SnGe [P63mc] by DFT (PBE) -> ρ_calc 5.309 g cm⁻³, mean nearest-neighbor separation 2.685 Å, a-axis lattice constant 4.380 Å, cell parameter along the c axis 7.203 Å, average nearest-neighbor distance at the 4-coordinate Sn site 2.689 Å
GeSb2Te4 [R3m] by rev-vdW-DF2 -> ρ_calc 6.290 g cm⁻³, mean nearest-neighbor separation 2.993 Å, a-axis lattice constant 4.282 Å, cell parameter along the c axis 41.23 Å, d_min(Ge–any atom) 2.853 Å; vs experimental value: GeSb2Te4 (stable, layered, R-3m): density 6.467 g/cm³ (calculated from lattice parameters)
BiScO3 [P3m1] by DFT (LDA) -> ρ_calc 7.859 g cm⁻³, mean nearest-neighbor separation 2.188 Å, a-axis lattice constant 3.543 Å, cell parameter along the c axis 5.867 Å, average nearest-neighbor distance at the 8-coordinate Bi site 2.524 Å
monoclinic AlAs₂In₅Sb₄ [Cm, no. 8] by DFT (PBEsol) -> ρ_calc 5.460 g cm⁻³, mean nearest-neighbor separation 2.661 Å, a-axis lattice constant 7.727 Å, b 13.35 Å, cell parameter along the c axis 7.732 Å, interaxial angle β in the conventional cell 109.3 °